With r2SCAN+rVV10, we obtain for AgZnInTe₃ (Cm) a net magnetization of 0.0 μ_B/atom.
Calculations on AgBi₄Te₇ (P3̄m1) with r2SCAN+rVV10 yield a net magnetization of 0.0 μ_B/atom.
Calculations on CeCr(BO₃)₂ (R3̄) with r2SCAN+U yield a net magnetization of 0.4 μ_B/atom.
Calculations on ZnInAsS (R3m) with r2SCAN+rVV10 yield a net magnetization of 0.0 μ_B/atom.
With PBEsol, we obtain for Sc₁₆MnAl₄₇ (I4/mmm) a net magnetization of 0.0 μ_B/atom.
Calculations on KLi₂PTe₄ (I4̄2m) with r2SCAN+rVV10 yield a net magnetization of 0.0 μ_B/atom.
Calculations on Zn₄(P₂S₆)₃ (C2/m) with HSE06+D3 yield a net magnetization of 0.0 μ_B/atom.
Calculations on DyNi₃As₂ (C2/m) with r2SCAN (remark: 4f moments left out) yield a net magnetization of 0.0 μ_B/atom.
With r2SCANh, we obtain for Cu16Mo8O31S (P1) a net magnetization of 0.0 μ_B/atom.
Calculations on Zn₂Sn₂SbAs₃ (C2) with r2SCAN+rVV10 yield a net magnetization of 0.0 μ_B/atom.
Calculations on calcite-type FeBO₃ (R3̄c) with HSE06 yield a net magnetization of 0.0 μ_B/atom.
Calculations on Zr₂TiN₂ (C2/m) with r2SCAN+rVV10 yield a net magnetization of 0.0 μ_B/atom.